Simulation summary

formula  space group  theory  K0 [GPa]  measured
SmZrF7  P21  r2SCAN meta-GGA  51  -
pyrargyrite (silver orthothioantimonite)  R3c  r2SCAN meta-GGA  30  -
Hf3HgN  Cmcm  r2SCAN meta-GGA  164  -
yttrium indate  Pnma  r2SCAN+rVV10  170  -
Sc2MnNi3  P63/mmc  r2SCAN meta-GGA  129  -
MnGaGe  P4/nmm  r2SCAN+rVV10  75  -
Sc3Ni2Ga9  Immm  r2SCAN+rVV10  101  -
CrCl2F  Immm  r2SCAN+U+rVV10  37  -
Zr5Sb4  P63/mcm  r2SCAN meta-GGA  113  -
PrTh  R-3m  r2SCAN meta-GGA  42  -
luzonite Ga3AlAs4  P-43m  r2SCAN meta-GGA  73  -
La3NdHf4O14  R-3m  r2SCAN meta-GGA  177  -
Np2NiIr3  R-3m  r2SCAN meta-GGA  188  -
MgHfB4  P6/mmm  r2SCAN meta-GGA  189  -
U5O4S5  I4/mmm  DFT (PBEsol)  104  -
ilmenite-type sodium metaniobate  R-3  DFT-LDA  93  NaNbO3 (Pbcm): bulk modulus 157.5 GPa (298 K)
YB  R-3m  r2SCAN+rVV10  84  -
CaAg2Al3  P6/mmm  DFT (PBEsol)  81  -
skutterudite Sn3Ir2Se3  -  r2SCAN+rVV10  109  -
TaFe7Co24  Pm-3m  r2SCAN meta-GGA  203  -
ordered V5Ge1.5Si1.5  Fmm2  r2SCAN meta-GGA  156  -
NiCu2  P-3m1  r2SCAN meta-GGA  184  -
Th2Al3Si4  Cmce  r2SCAN meta-GGA  98  -
KInS2  P63/mmc  r2SCAN meta-GGA  50  -
ordered ScSe0.2S0.8  R-3m  r2SCAN meta-GGA  102  -
AgAsSe2  R-3m  r2SCAN meta-GGA  71  -
TeO2  P212121  r2SCAN+rVV10  35  TeO2 (tetragonal, P41212): bulk modulus 43.22 GPa (298 K, isothermal, Hill average from single-crystal constants, ultrasonic pulse)
iridium diboride  Pmmn  r2SCAN meta-GGA  290  -
ScFe4P2  P42/mnm  r2SCAN meta-GGA  127  -
Ba8AgTa7O16N8  P4mm  r2SCAN meta-GGA  141  -
Ti4As3  I-43d  DFT (PBEsol)  146  -
MgCoGe2O6  C2/c  r2SCAN+U  133  -